DFT results

Within GAM, Mo₃VS₃Se₅ [P3m1, #156] is found to have a calculated bandgap energy of 0.00 eV.

C₅H₆O₂ [P2₁/c, #14] (under an applied pressure of 4.5 GPa) was studied in HSE06+D3(BJ), where its calculated bandgap energy equals 3.79 eV.

C₈H₃₂N₄O₁₆P₄ [I-4, #82] (under an applied pressure of 1 GPa) was studied in HSE06+D3(BJ), where its calculated bandgap energy equals 7.52 eV.

BaMoBiO₆ [P312, #149] was studied in WC, where its calculated bandgap energy equals 0.00 eV.

Within DD-r2SCANH, BaSrAl₄O₈ [P-31m, #162] is found to have a calculated bandgap energy of 7.96 eV.

CoPtBr₆ [C2/m, #12] (antiferromagnetic order between adjacent (010) planes) was studied in r2SCAN, where its calculated bandgap energy equals 1.19 eV.

Within BLYP, CoPd₅ [Cmmm, #65] (under an applied pressure of 5 GPa) is found to have a calculated bandgap energy of 0.00 eV.

Pb₂Zn₂S₃Te [Amm2, #38] (at the lattice parameters of Pb₂Cd₂S₃Te) was studied in PBEsol, where its calculated bandgap energy equals 0.66 eV.

Within DD-RSH-CAM, ScGaWO₆ [P-31c, #163] is found to have a calculated bandgap energy of 4.99 eV.

Within revTPSS, IrPd₂ [I4/mmm, #139] is found to have a calculated bandgap energy of 0.00 eV.

CsRbCa₂Sb₂ [P4mm, #99] (at the lattice parameters of CsRbCa₂Bi₂) was studied in PBEsol, where its calculated bandgap energy equals 1.44 eV.

Gd3NbO7 [C2221] (at 10 GPa) was studied in HSE06, where its calculated bandgap energy equals 4.09 eV.

Within LDA, Cd₂PbS₃ [P-3m1, #164] is found to have a calculated bandgap energy of 0.40 eV.

K₂CuAuI₆ [I4/mmm, #139] was studied in CAM-B3LYP, where its calculated bandgap energy equals 3.63 eV.

AgSbSe [Pnma, #62] (ε_[001] = -1.6%, uniaxial) was studied in B3LYP (remark: doubtful: the run may have ended in a false, metastable or unconverged electronic or spin state), where its calculated bandgap energy equals 0.26 eV.

Within optB88-vdW, TaVSSe₃ [P3m1, #156] is found to have a calculated bandgap energy of 0.00 eV.